{"formula": "Ca₂Al₃GaTe₈", "sg": "Pm", "xc": "GW (G0W0 from r2SCAN)", "computed energy band gap [eV]": 2.09}
{"formula": "VTaCSe₂", "sg": "P3m1", "case": "+1.5% biaxial strain in the (11-20) plane", "xc": "HSE06+D3(BJ)", "average DOS within approximately ±0.2 eV of the Fermi level [states/eV per atom]": 0.164, "elastic strain energy [meV/atom]": 4.419, "mean biaxial stress (tension positive) [GPa]": 3.025}
{"formula": "SrBaNBr", "sg": "R3̄m", "xc": "PBEsol", "formation energy per atom [eV atom⁻¹]": -1.38}
{"formula": "Cs₂SrSnTe₄", "sg": "I4̄2m", "xc": "HSE06", "density [g/cm3]": 4.653, "⟨d_NN⟩ [Å]": 3.102, "unit cell dimension a [Å]": 9.297, "c [Å]": 8.113, "Cs-site bond length averaged over the 14 nearest neighbours [Å]": 4.205}